Calculations on a neutral O interstitial in Mg5Zn2In (space group Fmmm) (32-atom cell, from the pure elements) with r2SCAN yield a formation energy of -4.4 eV. Calculations on trigonal Pd2IrTe6 (space group P-31m, no. 162) with r2SCAN yield a formation energy of -0.3 eV/atom. Calculations on Au incorporated on the Zr sublattice (8-fold site) in tetragonal Zr3GeO8 (space group I-42m, no. 121) (substituted fraction x = 1/6) with mBJ yield a theoretical widest gap near the Fermi level of 2.992 eV and a theoretical gap between filled and empty levels of 0.835 eV. With PBEsol, we obtain for orthorhombic Pt6MnMg5 (space group Immm, no. 71) a density of states within about 0.4 eV of the Fermi level of 0.267 states/eV per atom, a spin polarisation near the Fermi level of -2.50 % and a largest spin moment on one atom of 3.838 μB. Calculations on a neutral Li monovacancy in Heusler Ga2RhLi (64-atom host supercell, chemical potentials taken from the elemental phases) with r²SCAN+rVV10+SOC (remark: doubtful) yield a formation energy of 0.7 eV. With PBEsol, we obtain for Cl incorporated on the S sublattice in cubic Hg3MgS4 (space group P-43m, no. 215) (substituted fraction x = 1/32) a substitution energy of -0.3 eV. Calculations on a neutral Zr monovacancy (site 2 of 3) in rhombohedral Zr5Sc3N8 (space group R-3m, no. 166) (32-atom host supercell) with OFR2 yield a density of states within about 0.4 eV of the Fermi level of 0.220 states/eV per atom. With revPBE0, we obtain for a neutral O vacancy (3-fold site) in BaFeS2O8 (space group P-3) (36-atom cell) a theoretical gap between filled and empty levels of 4.698 eV, a net spin moment of the cell of 12 μB and a largest spin moment on one atom of 3.578 μB. Calculations on a neutral Co antisite on the Hf site in cubic Ni4CoHf (space group F-43m, no. 216) (24-atom host supercell) with r2SCAN yield a density of states within about 0.4 eV of the Fermi level of 0.905 states/eV per atom, a spin polarisation near the Fermi level of -51.56 %, a net spin moment of the cell of 14.97 μB and a largest spin moment on one atom of 2.143 μB. Calculations on Ru incorporated on the Sn sublattice in Cu3Au-type SnPt3 (substituted fraction x = 1/8) with r2SCAN (remark: doubtful) yield a net spin moment of the cell of 5.187 μB. Calculations on the (010) surface of KCN (space group Cc) (10.9 Å film) with LDA yield an ionization energy of 6.1 eV. With r2SCAN, we obtain for monoclinic Li3NaFr2P2 (space group Pm, no. 6) a formation energy of -0.5 eV/atom.